La2NiGa4Sn2 (I4/mmm) / r²SCAN / states at Fermi level with spin-orbit coupling: 0.42 per eV per atom
MgNi3Al9 (C2/m) / r²SCAN / elastic constant (C44): 69.7 GPa / elastic constant (C55): 55.2 GPa / elastic constant (C66): 61.1 GPa / elastic constant (C15): 5.9 GPa / elastic constant (C25): -9.4 GPa / elastic constant (C35): 0.1 GPa
La3Se2S (I4/mmm) / r2SCAN+rVV10 / width of hyperbolic range: 0.00 eV / mean interband ε2 from 800 to 2500 nm: 5.6
Sr2Ni5Ge4 (Fmmm) / r²SCAN / absorption of a small sphere in water (400 to 700 nm): 22 μm²/μm³ / absorption of a small sphere in water (700 to 1350 nm): 8.4 μm²/μm³
NiPdIn2 (P4/mmm) / r²SCAN / nearest neighbours (Ni–In): 2.71 Å / nearest neighbours (Pd–In): 2.82 Å
NaAcTi2O6 (Imm2) / HSE / theoretical least direct gap: 3.48 eV / theoretical band gap with spin-orbit coupling: 3.47 eV / theoretical least direct gap with spin-orbit coupling: 3.47 eV
Y2MnIr4Ga3 (P-4m2) / r²SCAN / states at the Fermi level per eV per atom of its element (Y 4d): 0.44 / states at the Fermi level per eV per atom of its element (Mn 3d): 0.25 / states at the Fermi level per eV per atom of its element (Ir 5d): 0.27 / states at the Fermi level per eV per atom of its element (Ga 4s): 0.044 / states at the Fermi level per eV per atom of its element (Ga 4p): 0.29
MgIrPdZn (F-43m) / r²SCAN / elastic constant (C11): 219 GPa / elastic constant (C12): 134 GPa / elastic constant (C44): 99.0 GPa